First-principles data

hybrid DFT (HSE06) run on hafnium dioxide (HfO₂) [Pca2₁], Y–C complex (Y_Hf–C_O), charge 0, spin 1/2, on the O site with 4 Hf at a mean 2.18 Å, about C1 symmetry, nucleus: Hf with 6 O at 2.03 to 2.23 Å and 1 C at 2.21 Å, 2.21 Å from the atom with the most spin (remark: the electron may be partly the host's own; the isotropic part lacks core polarization) finished: isotropic ¹⁷⁷Hf hyperfine coupling a = -10.7 MHz, axial ¹⁷⁷Hf hyperfine coupling b (A∥ = a + 2b) = 0.58 MHz